| Formula | Space group | System | Functional | Remark | Substitutional energy [eV] |
|---|---|---|---|---|---|
| La2NiAl4Ge2 | No. 139 | Sr_{La} defect, on 1 of 8 sublattice sites | r2SCAN | - | 0.68 |
| Ba2MgB2O6 | No. 166 | Se_{O} defect, on 1 of 24 sublattice sites | HSE06 | doubtful: the cell isn't fully relaxed | 4.52 |
| Ti6Rh7Al16 | No. 225 | Cu_{Rh} defect (site 1 of 2), on 1 of 7 sublattice sites | PBEsol | - | 1.39 |
| MgLa2Si2 | No. 127 | Ca_{La} defect, on 1 of 12 sublattice sites | HSE06 | - | 0.95 |
| hexagonal gallium monotelluride | - | Be_{Ga} defect, on 1 of 16 sublattice sites | OFR2 | doubtful: it includes the strain energy of another functional's geometry | 0.67 |
| HfCoSi | No. 62 | Sc_{Hf} defect, on 1 of 8 sublattice sites | HSE06 | doubtful: it includes the strain energy of another functional's geometry | 0.09 |
| NiAl3 | Pnma | Zn substituting for Ni, 1 in 8 | PET-OMat-S (machine-learned potential) | - | 2.09 |
| SnPbS2 | No. 47 | Sb_{S} defect (next to 2 Pb and 4 Sn), on 1 of 12 sublattice sites | PET-OMat-S (machine-learned potential) | - | 1.53 |